Calculated properties

With r2SCAN with HSE06 band edges, we obtain for a Si-on-Mg antisite defect in tetragonal barium magnesium disilicate (remark: further charges may be stable) a transition level above valence band (+2/0) of 4.71 eV and a transition level below conduction band (+2/0) of 1.56 eV.